According to r2SCAN+rVV10, a surface Al atom (bonded to 5 O; 1.5 Å below the adsorbate-free surface's top heavy atom) beside reacted SiMe3(OH) (split into C2H7OSi (on Al and O) and CH3 (on Al)) on bare α-Al2O3(0001) (coverage 0.73 per nm²) (remark: other products may be lower) has a shortest Al–O bond length of 1.81 Å and a max. Al-O bond distance of 1.88 Å.